Simulation summary

crystal; case; theory; remark; shortest Al-Ni distance [Å]; shortest Al-Al distance [Å]; Bader charge of the Al solute [e]; expansion normal to the boundary, relative to the clean one [Å]
Al-substituted Σ5 (210)[001] STGB (Ni site) of CsCl-type NiAl; 5.45 solute atoms/nm²; r²SCAN; the solute changed the boundary's structure; 2.46; 2.72; 0.86; 0.49